Calculated properties

- Ti8ON7 (Fm-3m): r²SCAN real relative permittivity (n² − k²) at 633 nm -14, dielectric loss factor ε″ at 633 nm wavelength 7.2
- InTaSe2 (P-6m2): r²SCAN real relative permittivity (n² − k²) at 633 nm 5.7, dielectric loss factor ε″ at 633 nm wavelength 7.5